{"formula": "anatase hafnium dioxide", "case": "uniaxially strained by -1% along [001]", "xc": "r2SCAN", "cell parameter a [angstrom]": 3.991, "lattice constant c [angstrom]": 10.37, "crystal density [g cm⁻³]": 8.465, "mean nearest-neighbor separation [angstrom]": 2.053, "shortest Hf nearest-neighbour distance [angstrom]": 2.053, "maximum first-shell bond length around hafnium [angstrom]": 2.112, "experiment": "unstrained HfO2 (tetragonal, P42/nmc): density = 10 g/cm³"}
{"formula": "Zn₂Si₂PAs₃", "sg": "C2", "case": "(001)-plane biaxial strain: +1%", "xc": "HSE06", "calculated smallest direct gap [eV]": 1.847}
{"formula": "InBN₂", "sg": "I-42d", "xc": "PET-MAD-S 1.6+D3(BJ) (machine-learned potential)", "lowest q = 0 optical phonon frequency ν_opt (minus sign if imaginary) [cm^-1]": 175.0}
{"formula": "Ti₄Bi₂Sb₅As", "sg": "Amm2", "case": "under biaxial strain of +2.4% in the (010) plane, other dimensions fixed", "xc": "HSEsol", "density of electronic states g(E) within roughly 0.4 eV on either side of the Fermi level [states/eV per atom]": 0.280, "strain energy per atom [meV per atom]": 17.68, "average in-plane stress (σxx + σyy)/2 (tensile > 0) [GPa]": 5.385}
{"formula": "NbMo3Pd8", "sg": "C2/m", "xc": "PET-OMat-S (machine-learned potential)", "volume [Å³ per atom]": 15.3}
{"formula": "Na₃TeO₃F₃", "sg": "R3", "case": "external pressure of 12 GPa", "xc": "HSE06", "remark": "without LO-TO splitting", "top zone-centre optical mode [cm^-1]": 872}
{"formula": "Mg₆La₄AgAu", "sg": "Fmm2", "xc": "BEEF-vdW", "calculated bandgap energy [eV]": 0.00}
{"formula": "InSc₃Ag₂", "sg": "P4/mmm", "xc": "PBEsol+SOC", "density of electronic states g(E) within roughly 0.4 eV on either side of the Fermi level [states/eV per atom]": 0.956}